First-principles data

r²SCAN predicts that RbKO2 (C2/m) (2 + 2 superlattice) has a mean distance from K to its 6 nearest neighbours of 2.715 Å and a mean distance from Rb to its 6 nearest neighbours of 2.822 Å.